Formula	Space group	Case	Method	Calculated energy gap [eV]
rhombohedral Ba2RhPd	R3m	+2.25% strain along [1-100], no Poisson relaxation	DFT (PBEsol)	0.00
P2S3	Pnma	-	DSH	1.36
trigonal DyMn2O6	P-31m	-	DFT (r2SCAN)	0.29
monoclinic GeSSe	Cc	-	hybrid DFT (HSE06)	3.10